Crystal	System	Method	Remark	Highest Hirshfeld spin population on one lone H on the central Sn	Hirshfeld spin population on the methyl ligand
gaseous SnH3Me⁻	doublet, anion of: trihydrido(methyl)tin	ωB97X-D3(BJ)	the ion is at best metastable	0.21	0.02